Calculated properties

Within HSE, a Fe_Zn center in cubic zinc(II) sulfide is found to have a d_min(Fe–S), q = +1 of 2.29 angstrom, an off-center displacement of Fe (charge state +1) of 0.03 angstrom, a d_min(Fe–S), q = 0 of 2.35 angstrom, an off-center displacement of Fe (charge state 0) of 0.02 angstrom, a d_min(Fe–S), q = -1 of 2.33 angstrom and an off-center displacement of Fe (charge state -1) of 0.01 angstrom.